Simulation summary

GLLB-SC gives PtSrF6 (Fm-3m) (under biaxial strain of +1.5% in the (001) plane) a calculated energy gap of 4.54 eV. LDA predicts that YSCl (Pmmn) has a calculated energy gap of 2.67 eV. HSE06+D3(BJ) predicts that C2H4N2O2 (P21/c) has a calculated energy gap of 4.85 eV. LDA gives HfTiSnS6 (R-3) (R-3 order with 0% unlike pairs) (remark: doubtful: the gap is so narrow that the bands may be crossed or inverted) a calculated energy gap of 0.11 eV. vdW-DF-cx gives ordered Ge0.8Sn0.2O (I4) a calculated energy gap of 0.71 eV. PBEsol0 gives Cd3Mg2S3Se2 (Imm2) (under uniaxial strain of +1% in the [001] direction) a calculated energy gap of 2.88 eV. B3LYP gives LiAcFeH6 (P3m1) (-1.5% uniaxial strain along [0001]) a calculated energy gap of 3.12 eV. HSE06 gives MnBeTe2 (I-42d) (remark: not the ground state) a calculated energy gap of 1.74 eV. r2SCAN predicts that FeBaSeO6 (P312) has a calculated energy gap of 0.93 eV. PBEsol gives In6P4SbAs (C222) (remark: doubtful: the gap is so narrow that the bands may be crossed or inverted) a calculated energy gap of 0.04 eV. r²SCAN0 gives Cu2MgCl4 (Aem2) (at 1 GPa) a calculated energy gap of 3.92 eV. HSE06 predicts that CuAlTe2 (I-42d) (+0.8% uniaxial strain along [100]) has a calculated energy gap of 2.19 eV. In experiments on unstrained CuAlTe2 (chalcopyrite, I-42d), the band gap is 2.06 eV (300 K). PBEsol gives Lu6As2Sb3Bi (C2/m) a calculated energy gap of 0.00 eV. LDA predicts that C14H12N2S4 (P-1) has a calculated energy gap of 0.61 eV. SCAN gives H4Pb2CuO4Cl2 (P4mm) a calculated energy gap of 1.22 eV. HSE12 gives ErLuNi2Ga4 (Amm2) a calculated energy gap of 0.00 eV. LDA gives C8H8N2Se2 (C2/c) (pressure: 3 GPa) a calculated energy gap of 0.78 eV. HSE06 gives ordered Ga2Te0.75Se0.25 (Amm2) a calculated energy gap of 0.00 eV. r2SCAN gives TaU2 (P6/mmm) a calculated energy gap of 0.00 eV. HSE06 gives RbLiMoO4 (P31c) (+0.5% biaxial strain in the (0001) plane) a calculated energy gap of 6.20 eV. r2SCAN predicts that HgSe (P3221) (+2.4% uniaxial strain along [1-100]) has a calculated energy gap of 1.30 eV. When unstrained HgSe (F-43m) is measured, the band gap is 0.0 eV (zero-gap material). SG4 gives Yb4SiSe3 (Fmmm) (remark: 4f levels left out) a calculated energy gap of 0.00 eV. HSE06 gives ε-dititanium nitride (P42/mnm) (under uniaxial strain of -4.5% in the [001] direction, other dimensions fixed) a calculated energy gap of 0.00 eV. HSE06 gives B2 RuGa (Pm-3m) (+1.5% biaxial strain in the (001) plane) a calculated energy gap of 0.00 eV. LAK gives CuHfZr (P4/nmm) a calculated energy gap of 0.00 eV. PBE0 gives TaLiI6 (C2/m) a calculated energy gap of 2.18 eV. DD-r²SCANH predicts that TaLaBa2O6 (C2/m) has a calculated energy gap of 5.87 eV. rVV10 gives C6H2B2Cl2O4 (P-1) (pressure: 6 GPa) a calculated energy gap of 2.70 eV. mBJ predicts that H4MnO2Cl2 (C2/m) (under uniaxial strain of +1.5% in the [001] direction) (remark: not the ground state) has a calculated energy gap of 3.76 eV. HSE06+D3(BJ) gives Mo2Ta2S7Te (P3m1) a calculated energy gap of 0.00 eV. OFR2 gives CaRb2Se2O8 (R-3m) (in the Rb2PbSe2O8 lattice) a calculated energy gap of 3.64 eV. PBEsol gives Au3La3AsP2H3 (R3) a calculated energy gap of 0.23 eV.